Computed values

Q: What does r²SCAN ΔSCF on r²SCAN+rVV10 geometries give for a surface O atom (bonded to 2 Hf, and to Al of the adsorbate; 1.4 Å below the adsorbate-free surface's top heavy atom) beside the adsorbed product of the step O-AlMe2* + H2O → O-AlMe(OH)* + CH4 (earlier: AlMe3 monomer binds at O-H and loses Me as CH4) on OH-terminated amorphous HfO<sub>2</sub> (6.7 OH nm⁻²) (0.84 nm⁻² coverage) (remark: its lab check passed, but had no case like this; one small patch, and a learned potential made the glass; the product may have lower forms)?
A: The O 1s core-level binding energy (CLBE, from the surface's pre-adsorption vacuum level, aligned to one measured peak) is 535.10 eV, the O 1s BE shift from the substrate signal is 0.75 eV, the initial-state term of ΔE<sub>B</sub>(O 1s) relative to the substrate line is 0.27 eV and the final-state contribution to the O 1s core-level shift relative to the substrate peak is 0.48 eV.

Task: estimate the rev-vdW-DF2 on r²SCAN+rVV10 geometries result for the reaction Si-O + HCl → Si-Cl + H-O of one molecule with one Si-O bond in amorphous SiO<sub>2</sub> (low density) (one representative site, d(Si–O) = 1.63 Å, ∠Si–O–Si = 127°, attacked Si bound to 4 O, leaving O to 2 Si) (remark: barely checked against measurements; the glass is a bond-switching model; probably about 0.2 eV too low, to judge by coupled cluster on molecules).
Answer: transition-state energy relative to the gas-phase molecule and pristine glass 1.66 eV and transition-state energy above the molecule's lowest state beside the bond 2.04 eV

Q: What does HSE06 on r²SCAN geometries give for MgZnO2 (Pmc21) with H on 3.12% of the O sites (1.3×10²¹ cm⁻³) (ordered alloy, periodic array of neutral dopants, site beside 2 Mg and 2 Zn, at the undoped r2SCAN lattice, site symmetry m, no spin-orbit coupling) (remark: this method missed its lab check; another form is close in energy, and other methods may prefer it)?
A: The electron optical effective mass is 0.593 m_e and the bare plasma energy is 1.75 eV.

Task: estimate the r²SCAN on HSE06 geometries result for a complex of F substituting for O and Mg substituting for Al in θ-alumina (charge +1, spin 1/2, on the O site with 3 Al at a mean 1.83 Å and the Al site with 6 O at a mean 1.93 Å, about C1 symmetry, nucleus: F with 2 Al at 1.78 to 2.09 Å and 1 Mg at 2.13 Å, part of the defect, 3.11 Å from the atom with the most spin) (remark: HSE06, which gave the structure, may spread the hole too far).
Answer: Voronoi spin population of the atom -0.001 electrons

Task: estimate the HSE06 hybrid DFT result for Se on O's site in wurtzite BeO (space group P63mc) (remark: the host's gap may be too narrow).
Answer: (2+/4+) level relative to the valence band maximum 0.81 eV, (2+/4+) level's depth below the conduction band minimum 8.76 eV, (1+/2+) level relative to the valence band maximum 1.80 eV, (1+/2+) level's depth below the conduction band minimum 7.77 eV, (0/1+) level relative to the valence band maximum 2.21 eV and (0/1+) level's depth below the conduction band minimum 7.35 eV

Task: estimate the r²SCAN on HSE06 geometries result for Au substituting for Ga in gallium phosphide (GaP) (charge +1, spin 3/2, about Td symmetry, nucleus: Ga with 4 P at 2.35 to 2.37 Å, 3.85 Å from the atom with the most spin, mean of 12 alike) (remark: the ground state is unsure).
Answer: Voronoi spin population of the atom 0.014 electrons

Q: What does LDA on r²SCAN+rVV10 geometries give for a parallel-plate capacitor of wurtzite-type Al<sub>0.67</sub>Sc<sub>0.33</sub>N(0001) with both Pt(111) plates grounded (8 cation planes thick, ordered alloy with zigzag chains of the rarer cation, fcc Pt strained to fit the film, single domain, with 1/3 O added for each outermost cation at its top interface, polarized away from the top interface) (remark: not checked against measurements; an interface reacted; includes any change in the interface's reconstruction)?
A: The ΔE vs. stoichiometric interface (ref. O<sub>2</sub>, 0 K, no correction) is -3.43 eV per O added.

Task: estimate the rev-vdW-DF2 result for adsorbed SiCl<sub>2</sub>N(CH<sub>3</sub>)<sub>2</sub> on the silicon-terminated (210) surface of HfSi (indexed with b < c < a) (remark: this method missed its lab check; some starts fell apart, so it may be short-lived).
Answer: formation energy relative to CH<sub>4</sub>(g), NH<sub>3</sub>(g), SiH<sub>4</sub>(g), HCl(g) and H<sub>2</sub>(g) -2.25 eV

Task: estimate the RPBE//rev-vdW-DF2 result for the reaction Al(CH3)2Cl* → Al(CH3)Cl* + CH3* on Al/Ir-terminated IrAl(110) precovered with 3.9 Al per nm² (1.02 nm² cell) (remark: the saddle is mainly another motion than the bond's breaking; the clean surface's value is doubtful; further bonds break past the saddle).
Answer: ΔE<sub>a</sub>,app (covered − clean), with gas-phase reference states 0.16 eV

Q: What does r²SCAN ΔSCF on r²SCAN+rVV10 geometries give for an N atom (bonded to 2 C and Si) of intact adsorbed SiH2(NMe2)2 on pristine Mo(110) (0.89 nm⁻² coverage) (remark: not checked against measurements)?
A: The core-level N 1s binding-energy shift (relative to N bonded to 2 C and Si in gaseous SiH2(NMe2)2, after adding the adsorbate-free surface's work function) is -0.95 eV, the initial-state part of the N 1s shift (relative to N bonded to 2 C and Si in gaseous SiH2(NMe2)2, after adding the adsorbate-free surface's work function) is 1.28 eV and the final-state (screening) part of the N 1s shift (relative to N bonded to 2 C and Si in gaseous SiH2(NMe2)2, after adding the adsorbate-free surface's work function) is -2.23 eV.

Q: What does LAK on r²SCAN geometries give for an O atom (bonded to 2 In and 1 Ga at 1.84 to 2.12 Å) in a-In-Ga-O (cation ratio In:Ga = 1:1) (pristine, quenched model 8) (remark: such values missed their lab check; a learned potential made the glass)?
A: The ¹⁷O C_Q is 3.53 MHz.

Task: estimate the RPBE//rev-vdW-DF2 result for Al(CH<sub>3</sub>)Cl<sub>2</sub> adsorbed on Al-terminated D023-ZrAl<sub>3</sub>(110) (remark: the same calculation in rev-vdW-DF2 missed its lab check).
Answer: surface binding energy of the adsorbate, E<sub>b</sub> (negative if bound) -1.11 eV and formation energy w.r.t. Al(s) + CH<sub>4</sub>(g) + HCl(g) + H<sub>2</sub>(g) -2.53 eV

Task: estimate the harmonic transition-state theory on rev-vdW-DF2 result for the reaction Ru(EtCp)2* → Ru(EtCp)* + (EtCp)* on Ru(10-15) precovered with 5.9 NH per nm² (lateral cell area: 1.69 nm²) (remark: this method missed its lab check on clean surfaces' barriers; the barrier may be too high, as the path starts above the reactants' lowest state; the layer rearranges into a higher form than its reference, and a lower one may exist; the search may have missed a lower arrangement of the layer; may be too fast, as any rise to the separated fragments isn't counted).
Answer: log10 of the reactive sticking coefficient at 300 °C, neglecting site blocking by the layer 0.0

Q: What does r2SCAN meta-GGA give for an O atom (neighbours Ga at 2.04 Å (which has 5 O), In at 2.07 Å (5 O), In at 2.24 Å (4 O), In at 2.27 Å (5 O); 2.57 Å from the defect) at an O vacancy holding one H (charge -1; as H on metal; the missing O was bonded to 4 In; nearest metals In at 2.1 Å, In at 2.2 Å, In at 2.3 Å, In at 2.4 Å and Ga at 2.7 Å) in a-In-Ga-O (cation ratio In:Ga = 2:1) (remark: not checked against measurements; a learned potential made the glass; it may ionize in a larger cell; metals trap two of the electrons, and in HSE06 such forms are almost never as stable as charge +1; without the cell's charged background, about 0.2 eV higher per unit of positive charge; with the core hole its sign may differ)?
A: The initial-state O 1s core-level binding energy shift relative to the O average in the defect-free film is 0.30 eV and the initial-state O 1s core-level shift (CLS) from the same atom's binding energy in the pristine structure is 0.21 eV.

Q: What does RPBE//rev-vdW-DF2 give for the reaction Ti(CH3)Cl3* → Ti(CH3)Cl2* + Cl* on Al-terminated Al3Ti(110) precovered with 17.1 Al per nm² (1.4 nm² cell) (remark: the clean surface was searched harder than the layer; DFT didn't follow the whole path; it binds differently on the clean surface)?
A: The ΔE<sub>a</sub>,app (covered − clean), with gas-phase reference states is 1.14 eV.

Q: What does DD-r²SCAN give for Tc substituting for Ti in rutile titanium dioxide (space group #136) (net spin moment: 3 μB for charge 0, 2 μB for charge -1) (remark: depends on the cell's size; the host also self-traps holes; such values missed their lab check)?
A: The free-to-bound emission linewidth at 0 K (hole capture in charge state -1) is 0.50 eV.